Calculated properties

At the r2SCAN level, AuIn (Cm) shows a near-Fermi-level density of states (DOS, window half-width ≈ 0.2 eV) of 0.372 states/eV per atom.
At the PBE level, TiCo (P-6m2) shows a near-Fermi-level density of states (DOS, window half-width ≈ 0.2 eV) of 1.409 states/eV per atom and a mean carrier speed at the Fermi energy of 2.165 10⁵ m/s.
According to SCAN, Mn3InN (Pm-3m) has a near-Fermi-level density of states (DOS, window half-width ≈ 0.2 eV) of 0.613 states/eV per atom, a spin polarization ratio near the Fermi energy of -53.56 % and a maximum atom-resolved spin moment of 3.294 Bohr magnetons.
At the PBE level, LaB₂C₂ (P4/mbm) (biaxial ε∥ = +2%, (001) plane) shows a near-Fermi-level density of states (DOS, window half-width ≈ 0.2 eV) of 0.213 states/eV per atom, an elastic strain energy of 15.63 meV atom⁻¹ and an average in-plane stress (σxx + σyy)/2 (tensile > 0) of 10.54 GPa.
At the PBE level, AuTe₂I (Pmma) (biaxial ε∥ = -1%, (001) plane) (remark: doubtful) shows a near-Fermi-level density of states (DOS, window half-width ≈ 0.2 eV) of 0.151 states/eV per atom.
At the PBEsol level, LiMg4As3 (P-6m2) (remark: doubtful) shows a near-Fermi-level density of states (DOS, window half-width ≈ 0.2 eV) of 0.051 states/eV per atom.
At the LDA level, Ta₃W₂Ru₅ (P4/mmm) shows a near-Fermi-level density of states (DOS, window half-width ≈ 0.2 eV) of 0.987 states/eV per atom.
According to rev-vdW-DF2, ZrReSe₄ (P6̄m2) ([112̄0] axis strained uniaxially by +2.4%) has a near-Fermi-level density of states (DOS, window half-width ≈ 0.2 eV) of 0.570 states/eV per atom.
According to LDA, Ga₃N₂As (P3m1) (biaxial ε∥ = -0.5%, (0001) plane) has a near-Fermi-level density of states (DOS, window half-width ≈ 0.2 eV) of 0.115 states/eV per atom.
According to rSCAN, tetragonal CsO₂ (I4/mmm) (at 4 GPa) has a near-Fermi-level density of states (DOS, window half-width ≈ 0.2 eV) of 2.098 states/eV per atom and a mean carrier speed at the Fermi energy of 1.105 10⁵ m/s.
At the r2SCAN level, a sheet of WMoTe₄ shows a near-Fermi-level density of states (DOS, window half-width ≈ 0.2 eV) of 0.136 states/eV per atom.
According to WC, Pb2HgSe2Te (Immm) (remark: doubtful) has a near-Fermi-level density of states (DOS, window half-width ≈ 0.2 eV) of 0.293 states/eV per atom.
According to r2SCAN, AgCuIn₂ (Pmm2) (at 8 GPa) has a near-Fermi-level density of states (DOS, window half-width ≈ 0.2 eV) of 0.247 states/eV per atom and a mean carrier speed at the Fermi energy of 9.983 10⁵ m/s.
At the r2SCAN level, 1T-PtTe₂ shows a near-Fermi-level density of states (DOS, window half-width ≈ 0.2 eV) of 0.396 states/eV per atom and a mean carrier speed at the Fermi energy of 5.978 10⁵ m/s.
According to PBE+D3(BJ), ZnSiN₂ (P6̄m2) has a near-Fermi-level density of states (DOS, window half-width ≈ 0.2 eV) of 0.274 states/eV per atom and a mean carrier speed at the Fermi energy of 5.027 10⁵ m/s.
At the PBEsol level, NiAl₇ (C2/m) (under biaxial strain of -2.25% in the (001) plane, other dimensions fixed) (remark: doubtful: the k-mesh, or the interpolation on it, may be too coarse) shows a near-Fermi-level density of states (DOS, window half-width ≈ 0.2 eV) of 0.392 states/eV per atom.